Simulation summary

crystal; space group; case; method; cleaving energy [J/m²]
ZrTeSe4; P2/m; sheet, 1 layer; SevenNet-0+D3(BJ) (machine-learned potential); 0.3
AsP3; Cm; two-dimensional crystal, thickness of 2 layers; r²SCAN+D3(BJ); 0.3
MnS2; R-3m; two-dimensional crystal, thickness of 2 layers; rVV10; 0.3
GaSe2; P-1; two-dimensional crystal, thickness of 2 layers; rVV10; 0.4